Simulation summary

- the gas-phase ion-pair formation e⁻ + ZrHCl3 → ZrHCl2⁺ + Cl⁻ + e⁻: ωB97M-V//ωB97X-D3(BJ) (remark: not checked against measurements) 0 K thermochemical threshold energy 9.14 eV
- the gas-phase dissociative electron attachment e⁻ + HCS → CH + S⁻: B2GP-PLYP-D3(BJ)//ωB97X-D3(BJ) (remark: not checked against measurements) 0 K thermochemical threshold energy 3.98 eV
- electron-impact ion-pair formation from gas-phase WF3(NH2) giving WF2(NH2)⁺ and F⁻: PBE0-D3(BJ)//ωB97X-D3(BJ) (remark: not checked against measurements; a ground state's spin is unsure) 0 K thermochemical threshold energy 9.48 eV
- the gas-phase dissociative electron attachment e⁻ + ReMe4 → ReMe3 + CH3⁻: ωB97M-V//ωB97X-D3(BJ) (remark: not checked against measurements) 0 K thermochemical threshold energy 2.66 eV
- dissociative attachment (e + CF → C⁻ + F, gas phase): PBE0-D3(BJ)//ωB97X-D3(BJ) (remark: not checked against measurements) 0 K thermochemical threshold energy 4.34 eV
- gas-phase dissociative ionization e⁻ + HfCp(OMe) → HfCp⁺ + OCH3 + 2 e⁻: r2SCAN-D4//ωB97X-D3(BJ) (remark: not checked against measurements; a ground state's spin is unsure) 0 K thermochemical threshold energy 11.05 eV
- gas-phase dissociative electron attachment e⁻ + SnH2(iPr) → SnH(iPr)⁻ + H: B2GP-PLYP-D3(BJ)//ωB97X-D3(BJ) (remark: not checked against measurements) 0 K thermochemical threshold energy 0.92 eV
- gas-phase dissociative ionization e⁻ + GeMe3(CH2tBu) → GeMe3 + CH2tBu⁺ (rearranged) + 2 e⁻: B2GP-PLYP-D3(BJ)//ωB97X-D3(BJ) (remark: not checked against measurements) 0 K thermochemical threshold energy 9.76 eV
- gas-phase dissociative ionization e⁻ + SeCl(OMe) → SeCl + OCH3⁺ (rearranged) + 2 e⁻: ωB97M-V//ωB97X-D3(BJ) (remark: not checked against measurements) 0 K thermochemical threshold energy 9.43 eV
- gas-phase dissociative ionization e⁻ + Si(tBu)Cl3 → SiCl3⁺ + tBu + 2 e⁻: ωB97M-V//ωB97X-D3(BJ) (remark: not checked against measurements) 0 K thermochemical threshold energy 11.48 eV
- reaction Ni(CO)3(NH3)(g) + e⁻ → Ni(CO)3⁺(g) + NH3(g) + 2e⁻: r2SCAN-D4//ωB97X-D3(BJ) (remark: not checked against measurements; the double hybrid and the other functionals disagree) 0 K thermochemical threshold energy 9.44 eV
- gas-phase dissociative electron attachment e⁻ + Mo(EtCp)(NO) → Mo(EtCp) + NO⁻: ωB97M-V//ωB97X-D3(BJ) (remark: not checked against measurements; a ground state's spin is unsure) 0 K thermochemical threshold energy 3.14 eV
- F⁻ production by DEA to gas-phase ZrF4(NH3) with ZrF3(NH3) as the neutral fragment: B2GP-PLYP-D3(BJ)//ωB97X-D3(BJ) (remark: not checked against measurements) 0 K thermochemical threshold energy 3.43 eV
- I⁻ production by DEA to gas-phase GeF2I2 with GeF2I as the neutral fragment: ωB97M-V//ωB97X-D3(BJ) (remark: not checked against measurements) 0 K thermochemical threshold energy -0.51 eV
- gas-phase dissociative ionization e⁻ + TiMe2 → TiMe + CH3⁺ + 2 e⁻: CCSD(T)//ωB97X-D3(BJ) (remark: not checked against measurements) 0 K thermochemical threshold energy 12.61 eV
- the gas-phase dissociative ionization e⁻ + TiClBr → TiCl + Br⁺ + 2 e⁻: ωB97M-V//ωB97X-D3(BJ) (remark: not checked against measurements) 0 K thermochemical threshold energy 16.00 eV
- gas-phase dissociative ionization e⁻ + iPr-fmd → (CH3)2CHNCH⁺ + NiPr + 2 e⁻, parent molecule: the neutral radical of the N,N'-diisopropylformamidinato ligand: r2SCAN-D4//ωB97X-D3(BJ) (remark: not checked against measurements) 0 K thermochemical threshold energy 9.77 eV
- gas-phase dissociative electron attachment e⁻ + RhCp(PMe3) → RhCp⁻ + PMe3: B2GP-PLYP-D3(BJ)//ωB97X-D3(BJ) (remark: not checked against measurements; a ground state's spin is unsure) 0 K thermochemical threshold energy 1.52 eV
- the gas-phase dissociative ionization e⁻ + GaH3(SMe2) → GaH3 + Me2S⁺ + 2 e⁻: r2SCAN-D4//ωB97X-D3(BJ) (remark: not checked against measurements) 0 K thermochemical threshold energy 9.22 eV
- gas-phase DI channel e⁻ + SiHFCl2 → 2e⁻ + SiFCl2⁺ + H: PBE0-D3(BJ)//ωB97X-D3(BJ) (remark: not checked against measurements) 0 K thermochemical threshold energy 12.05 eV
- gas-phase reaction e + BFI → BF + I⁺ + 2e: r2SCAN-D4//ωB97X-D3(BJ) (remark: not checked against measurements) 0 K thermochemical threshold energy 12.12 eV
- electron-impact ion-pair formation from gas-phase BCl2(NH2) giving BCl(NH2)⁺ and Cl⁻: PBE0-D3(BJ)//ωB97X-D3(BJ) (remark: not checked against measurements) 0 K thermochemical threshold energy 8.51 eV
- gas-phase dissociative electron attachment e⁻ + Sn(iPr) → Sn⁻ + iPr: PBE0-D3(BJ)//ωB97X-D3(BJ) (remark: not checked against measurements) 0 K thermochemical threshold energy 0.54 eV
- gas-phase ion-pair formation e⁻ + SiMe2(SH) → SiMe2⁺ + SH⁻ + e⁻: CCSD(T)//ωB97X-D3(BJ) (remark: not checked against measurements) 0 K thermochemical threshold energy 8.40 eV